Computed values

compound, symmetry, system, theory, remark, result
clean platinum (111) surface, -, "reaction Mo(PhEt)2 → C16H19Mo* + H* (by C-H scission; Mo(PhEt)2 = bis(ethylbenzene)molybdenum), 10 Pa gas pressure, 1.07 nm² cell", transition-state theory on r²SCAN+rVV10, this method missed its lab check on sticking probabilities; crowded by its periodic images; its electronic state is in doubt; with estimated vibrations, log10 of the reverse rate constant in s⁻¹ (250 °C) 2.1
polar o-Hf0.5Zr0.5O2 with 6.25% of the cations replaced by Gd and 1.56% of the O sites left vacant as compensation, -, "in-plane lattice fixed to the polar phase's (111) plane at -3% biaxial strain, most stable orientation of this phase, one Hf15Zr15Gd2O63 special quasirandom structure", r²SCAN, not checked against measurements, energy relative to the polar Pca21 film -1.2 meV per formula unit
amorphous In-Ga-Zn oxide (In:Ga:Zn = 1:4:1), -, "Ga atom (bonded to 4 O; 3.35 Å from the defect) at an O vacancy holding one H (charge -1; as H on metal; the missing O was bonded to 1 In and 2 Ga; nearest metals Ga at 1.5 Å, In at 1.6 Å, Ga at 2.3 Å, Ga at 3.3 Å and Zn at 3.6 Å)", r²SCAN, "such values missed their lab check; a learned potential made the glass; metals trap two of the electrons, and in HSE06 such forms are almost never as stable as charge +1; the sign means little, as η is near 1", quadrupole coupling C_Q of ⁷¹Ga 14.3 MHz; field-gradient asymmetry η 0.91
amorphous Si3N4 with surface densities of 4.3 NH2 and 4.3 NH per nm², -, "reaction Mo(CO)6 → Mo(CO)5* + CO at a full inhibitor layer of butylamine (bound by BuNH2 → C4H11N*; 1.7 per nm²), less one molecule per cell,, in-plane cell area 1.16 nm²", ωB97M-V//r²SCAN+rVV10, not checked against measurements; its edge-sharing tetrahedra may be unusually reactive; one patch of a glass that a learned potential made; the slab has a lower form, "transition-state energy (relative to the separated reactants) 0.51 eV; activation barrier (from the adsorbed state) 1.18 eV; shift of the transition-state energy by the inhibitor (inhibited less uninhibited surface, each at its best site) -0.06 eV; reaction energy (from the separated reactants to the adsorbed products) -0.07 eV; reaction energy (from the separated reactants to the separated products) -0.06 eV"
a free-standing (100) film of 6 cation layers cut from polar orthorhombic (Pca21) HfO2, -, "polar axis c, with 1 HF taken up on each face per 25 Å² cell", r²SCAN+rVV10, not checked against measurements, "effective coordination number in cation layer 1 (counted from the surface, mean of both faces) 6.2; effective coordination number in cation layer 2 (counted from the surface, mean of both faces) 6.7; effective coordination number in cation layer 3 (counted from the surface, mean of both faces) 6.8"
"HF adsorbate on dimerized Si0.5Ge0.5(100), 2×1 reconstruction, every dimer atom carrying exactly one Cl", -, "adsorbed without dissociation, 0.82/nm²", r²SCAN+rVV10, not checked against measurements; one random arrangement of the alloy, adsorption energy (negative if bound) -0.41 eV
TiSi, Pnma, "interstitial F, most stable site, F next to 4 Ti and 4 Si, F taken from F2 gas", r²SCAN+rVV10 on rescaled r²SCAN geometries, not checked against measurements, solution energy (without zero-point energy) -0.65 eV; solution energy (with zero-point energy from r2SCAN) -0.61 eV
gaseous MoOBr2, -, name: dibromooxomolybdenum, ωB97M-V without VV10//ωB97X-D3(BJ), -, dipole moment 0.13 D
amorphous InGaZnO4 quenched at 3 K/ps, -, "O atom (bonded to 2 In and 1 Ga; 2.91 Å from the defect) at an O vacancy (charge 0; the missing O was bonded to 1 In, 1 Ga and 2 Zn; nearest metals Ga at 1.5 Å, Zn at 1.5 Å, In at 2.2 Å, Zn at 2.5 Å and Zn at 3.6 Å)", LAK on r²SCAN geometries, such values missed their lab check; a learned potential made the glass, quadrupole coupling C_Q of ¹⁷O 2.84 MHz
complex of MoOF3 with SiH3F produced in the gas-phase abstraction reaction between MoOF4 and SiH3, -, 2S+1 = 2, PBE0-D3(BJ)//ωB97X-D3(BJ), not checked against measurements, enthalpy at 298 K relative to the separated reactants -237.0 kJ/mol
amorphous Ga-Zn-O with Ga:Zn = 5:1, -, "O atom (bonded to 2 Ga and 1 Zn; to 3 Ga and 1 Zn without the defect; 2.82 Å from the defect) at interstitial H (charge -1; as a hydroxyl; nearest metals Zn at 2.4 Å, Ga at 2.4 Å, Ga at 2.9 Å, Ga at 3.1 Å and Ga at 3.6 Å)", r²SCAN, "such values missed their lab check; a learned potential made the glass; metals trap two of the electrons, and in HSE06 such forms are almost never as stable as charge +1; includes a lasting rearrangement of the glass", quadrupole coupling C_Q of ¹⁷O 5.60 MHz; field-gradient asymmetry η 0.40
AlN, -, "defect pair of an interstitial H atom and a B-for-Al substitution (H(i)–B(Al)), charge -1, atom: N with 1 B at 1.63 Å and 3 Al at 1.90 to 1.92 Å, 1.6 Å from the defect", HSE06 ΔSCF on r²SCAN geometries, such values missed their lab check, core-level N 1s binding-energy shift (relative to the perfect crystal) -0.27 eV